MS2 predicts that Rb2AsPS4 in P1, No. 1 (remark: doubtful: it includes the strain energy of another functional's geometry) has an energy of mixing from RbAsS2 and RbPS2 in the Cc structure of -2.569 meV/atom.